First-principles data

amorphous SiO2 surface bearing 4.1 OH groups per nm², reaction O-H* + O-Hf(C5H5)(NMe2)2* → (O)2Hf(C5H5)(NMe2)* + HNMe2 (later ligand exchange; following O-H* + HfCp(NMe2)3 → O-Hf(C5H5)(NMe2)2* + HNMe2; the grafted Hf is bonded to one O of the surface), in-plane supercell area 1.45 nm² / ωB97M-V//r²SCAN+rVV10 (remark: r2SCAN+rVV10 missed its lab check on barriers; one patch of a glass that a learned potential made) / forward reaction barrier, E_a,fwd 0.46 eV / reverse barrier from the adsorbed products 1.05 eV / effective energy barrier including the desorption step (largest climb from any state to any later state) 0.66 eV
a-InGaZnO4 (low density, 5.24 g/cc), O atom (bonded to 2 In, 1 Ga and 1 Zn at 1.83 to 2.35 Å), no defects, quench #3 / LAK on r²SCAN geometries (remark: such values missed their lab check; a learned potential made the glass) / ¹⁷O QCC (C_Q) -2.13 MHz
bare Ru(0001) surface, reaction C6H6N* + H2O → aniline + OH* at a full inhibitor layer of aniline (bound by aniline → C6H6N* + ½ H2; 1.9 per nm²), in-plane cell area 1.57 nm² / r²SCAN+rVV10 / Bader charge of the reacting N atom at the transition state -1.21 e / Bader charge of the reacting O atom at the transition state -1.17 e / Bader charge of the reacting H atom at the transition state 0.59 e
deposition of Mo(s) from MoF5(g) and 5/2 HCHO(g), releasing 5/2 CO(g) and 5 HF(g) / ωB97M-V with measured sublimation enthalpies (remark: this method missed its lab check) / ΔH_r at 298 K -0.56 eV